DFT results

* MgCuAs, thin film exposing the (11-20) face, ca. 8 Å thick, in the ordered crystal's own setting, outermost Mg sites occupied by Zn: PBEsol mean distance to the nearest neighbour 2.461 Å, height between the outermost atoms 6.837 Å, distance from a replaced site to the nearest atom of the rest of the film 2.492 Å
* PtNiGe$_2$ (P2$_1$/m), (010) surface, d$_{slab}$ = 7.2 Å: r2SCAN mean distance to the nearest neighbour 2.363 Å, distance between the film's outermost nuclei 5.520 Å, shortest distance between two atoms 2.302 Å
* MgTi$_4$N$_5$ (Immm), (001) surface, d$_{slab}$ = 7.5 Å: r2SCAN mean distance to the nearest neighbour 2.026 Å, distance between the film's outermost nuclei 5.920 Å, shortest distance between two atoms 1.965 Å
* LaNiAu2 (Cmcm), (001) surface, 15.0 Å film: r2SCAN mean distance to the nearest neighbour 2.670 Å, distance between the film's outermost nuclei 14.00 Å, shortest distance between two atoms 2.587 Å
* IrNi$_3$ (P4/mmm), (110) surface, d$_{slab}$ = 9.2 Å: r2SCAN mean distance to the nearest neighbour 2.434 Å, distance between the film's outermost nuclei 7.431 Å, shortest distance between two atoms 2.381 Å
* Rb$_2$CuTaSe$_4$ (Fddd), (010) surface, d$_{slab}$ = 10.4 Å: HSE06 mean distance to the nearest neighbour 2.659 Å, distance between the film's outermost nuclei 9.683 Å, shortest distance between two atoms 2.389 Å
* TiNb4 (C2/m), (100) surface, 20.2 Å film: r2SCAN mean distance to the nearest neighbour 2.771 Å, distance between the film's outermost nuclei 18.76 Å, shortest distance between two atoms 2.717 Å
* Sr$_5$N$_2$S$_2$ (C2/m), (010) surface, d$_{slab}$ = 4.9 Å: PBEsol mean distance to the nearest neighbour 2.559 Å, distance between the film's outermost nuclei 3.018 Å, shortest distance between two atoms 2.414 Å
* Mg$_2$Y$_3$In (P-3m1), (11-20) surface, d$_{slab}$ = 10.6 Å: r2SCAN mean distance to the nearest neighbour 3.228 Å, distance between the film's outermost nuclei 8.215 Å, shortest distance between two atoms 3.201 Å
* Pd$_2$Au$_8$Ag (C2/m), (001) surface, d$_{slab}$ = 12.3 Å: r2SCAN mean distance to the nearest neighbour 2.786 Å, distance between the film's outermost nuclei 11.49 Å, shortest distance between two atoms 2.736 Å
* Sc3GeS2, (001) film, about 11 Å thick ({110} on the underlying cubic axes), with Al for the outermost Sc: PBEsol mean distance to the nearest neighbour 2.532 Å, height between the outermost atoms 9.427 Å, distance from a replaced site to the nearest atom of the rest of the film 2.431 Å
* ordered CuS$_{0.5}$Te$_{0.5}$ (I-42d), (110) surface, d$_{slab}$ = 7.7 Å: r2SCAN mean distance to the nearest neighbour 2.265 Å, distance between the film's outermost nuclei 6.581 Å, shortest distance between two atoms 2.136 Å
* CaAg2Ga (R-3m), (10-10) surface, 3.9 Å film: r2SCAN mean distance to the nearest neighbour 2.729 Å, distance between the film's outermost nuclei 3.098 Å, shortest distance between two atoms 2.512 Å
* A-type Sm$_2$O$_3$, (0001) surface, d$_{slab}$ = 11.5 Å: PBEsol mean distance to the nearest neighbour 2.315 Å, distance between the film's outermost nuclei 9.804 Å, shortest distance between two atoms 2.250 Å
* HfZr$_2$TiTe$_8$ (P2/m), isolated sheet, layer count 1: r2SCAN+D3(BJ) mean distance to the nearest neighbour 2.838 Å, height between the outermost atoms 3.577 Å, lattice constant a 6.805 Å, lattice constant b 7.878 Å
* CrAl$_3$ (P6$_3$/mmc), (0001) surface, d$_{slab}$ = 4.5 Å: PBEsol mean distance to the nearest neighbour 2.643 Å, distance between the film's outermost nuclei 2.517 Å, shortest distance between two atoms 2.643 Å